Calculated properties

At the GAM level, hexagonal MgNiP in P-6m2 (remark: without LO-TO splitting) shows a maximum zone-center phonon frequency (no LO-TO splitting) of 393 cm⁻¹.
At the HSEsol level, tetragonal Sc8Zr2LiZn in I4/mmm shows an average volume per atom of 22.4 Å³ per atom.
At the r2SCAN meta-GGA level, monoclinic Pb5Si3 in Pm (remark: without LO-TO splitting) shows a maximum zone-center phonon frequency (no LO-TO splitting) of 293 cm⁻¹.
At the WC level, tetragonal Cd3TiRh4 in P4/mmm shows a computed band gap Eg of 0.00 eV.
At the r2SCAN meta-GGA level, trigonal Al2BAs3 in P3m1 (at 3 GPa) shows a lattice parameter along the a axis of 3.767 Å, a c of 9.400 Å, a ρ_calc of 4.162 g/cm3, a mean distance to the closest neighbouring atom of 2.248 Å, a min. Al–1NN distance of 2.364 Å and a maximum distance from Al to its first-shell neighbors of 2.434 Å.
According to DFT-LDA, orthorhombic CaCu2C2 in Fddd has a mean density of states in a window of roughly ±0.2 eV centred on EF of 0.516 states/eV per atom.
At the MS0 level, monoclinic In2AlGaTe3Se in Cm shows a mh* (harmonic average over directions) of 0.412 m0.
At the r2SCAN meta-GGA level, β-CoGa (+4.5% shear strain between [001] and [110]) (remark: without LO-TO splitting) shows a maximum zone-center phonon frequency (no LO-TO splitting) of 275 cm⁻¹.